First-principles data

LaCuOSe(100) with a PtSe2(0001) overlayer | r2SCAN+rVV10 (remark: this method failed a lab check: work of separation) | W_sep 0.457 J m-2
Au(111) on top of ZrO2(−111) (baddeleyite type) | r2SCAN+rVV10 (remark: this method failed a lab check: a work of adhesion's change between two substrates) | W_sep 0.760 J m-2 | W_adh (upper limit 2 × metal surface energy) 0.756 J m-2 | contact angle θ 112 °
Sm2O2Te(102) with an In4Se3(100) overlayer | r2SCAN+rVV10 | W_sep 1.10 J m-2 | shortest nearest-neighbor distance across the interface 2.27 Å | interface dipole potential step ΔV 2.16 eV
α-W(110) with a FeCo(110) overlayer | r2SCAN+rVV10 | W_sep 5.43 J m-2 | shortest nearest-neighbor distance across the interface 2.54 Å | ΔΦ (FeCo relative to W) 0.183 eV
Ba2PdF6(100) with a SrSe(100) overlayer | r2SCAN+rVV10 | W_sep 1.08 J m-2 | shortest nearest-neighbor distance across the interface 2.35 Å | interface dipole potential step ΔV -0.303 eV
NiAl(110) with a Ni(110) overlayer | r2SCAN+rVV10 | W_sep 3.70 J m-2 | shortest nearest-neighbor distance across the interface 2.30 Å | ΔΦ (Ni relative to NiAl) -0.586 eV
MgB7(011) with a CdTe(110) overlayer | r2SCAN+rVV10 | W_sep 1.20 J m-2 | shortest nearest-neighbor distance across the interface 2.32 Å | interface dipole potential step ΔV -0.851 eV
Pnma PdSi(011) on Pm-3m LaZn(110) | r2SCAN+rVV10 | W_sep 2.64 J m-2 | shortest nearest-neighbor distance across the interface 2.42 Å | ΔΦ (PdSi relative to LaZn) 1.71 eV
tetragonal BaTiO3(100) with a GaAs(100) overlayer, coincidence cell 2 | r2SCAN+rVV10 | W_sep 1.32 J m-2 | shortest nearest-neighbor distance across the interface 1.86 Å | interface dipole potential step ΔV 0.152 eV
RuSi(100) with a Li(100) overlayer | r2SCAN+rVV10 (remark: this method failed a lab check: work of separation) | W_sep 2.37 J m-2
Cu(111) with a Pt2Si3(0001) overlayer, coincidence cell 2 | r2SCAN+rVV10 | W_sep 2.92 J m-2 | shortest nearest-neighbor distance across the interface 2.24 Å | ΔΦ (Pt2Si3 relative to Cu) -0.975 eV
MoSe2(0001) with a Cu(111) overlayer | r2SCAN+rVV10 (remark: this method failed a lab check: work of separation) | W_sep 0.935 J m-2
InGaP2(112) [zincblende (110)] with a ZrB2(10-11) overlayer | r2SCAN+rVV10 (remark: this method failed a lab check: work of separation) | W_sep 1.95 J m-2
BeO(0001)A with a Mg2PN3(100) overlayer | r2SCAN+rVV10 | W_sep 1.67 J m-2 | shortest nearest-neighbor distance across the interface 1.63 Å | interface dipole potential step ΔV -0.0665 eV
rhombohedral InSe(0001) with a Bi2Ir2O7(111) overlayer | r2SCAN+rVV10 (remark: this method failed a lab check: work of separation) | W_sep 0.447 J m-2
MnSb(10-10) with a Nb3Pt(110) overlayer | r2SCAN+rVV10 | W_sep 3.22 J m-2 | shortest nearest-neighbor distance across the interface 2.74 Å | ΔΦ (Nb3Pt relative to MnSb) -0.481 eV